{"formula": "Rb2LiInH6", "sg": "Fm-3m, #225", "xc": "MACE-MPA-0 (machine-learned potential)", "formation energy [eV per atom]": -0.17}
{"formula": "CoCu6", "sg": "R-3m, #166", "xc": "r²SCAN", "remark": "doubtful: it includes the strain energy of another functional's geometry", "formation energy [eV per atom]": 0.04}
{"formula": "CaPt2ZnGe", "sg": "P4/nmm, #129", "xc": "PBEsol", "formation energy [eV per atom]": -0.76}
{"formula": "La3Pd4Hg4", "sg": "Immm, #71", "xc": "OFR2", "formation energy [eV per atom]": -0.66}
{"formula": "MnFe6Ge6", "sg": "Immm, #71", "xc": "MACE-MPA-0 (machine-learned potential)", "formation energy [eV per atom]": -0.08}
{"formula": "LiNaTa2Se6", "sg": "Amm2, #38", "xc": "WC", "remark": "doubtful: it includes the strain energy of another functional's geometry", "formation energy [eV per atom]": -0.62}
{"formula": "Cs2NiF5", "sg": "P4/mmm, #123", "xc": "LDA", "remark": "doubtful: it includes the strain energy of another functional's geometry", "formation energy [eV per atom]": -2.62}
{"formula": "In2AsP", "sg": "Imma, #74", "xc": "r²SCAN", "formation energy [eV per atom]": -0.11}
{"formula": "La2ScInO6", "sg": "C2/m, #12", "xc": "PBEsol", "formation energy [eV per atom]": -3.07}
{"formula": "Hf3FeRh2", "sg": "P4/mmm, #123", "xc": "optB86b-vdW", "formation energy [eV per atom]": -0.70}
{"formula": "NaScTe2", "sg": "R-3m, #166", "xc": "PBEsol", "formation energy [eV per atom]": -1.18}
{"formula": "Ti5Fe4Rh", "sg": "P4/mmm, #123", "xc": "SevenNet-0 (machine-learned potential)", "formation energy [eV per atom]": -0.54}